First-principles data

1. InBNP [No. 156]: PBE+D3 (remark: without LO-TO splitting) highest zone-center phonon frequency 918 cm-1
2. ordered GaP0.75As0.25 [No. 115]: PBE (remark: without LO-TO splitting) highest zone-center phonon frequency 362 cm-1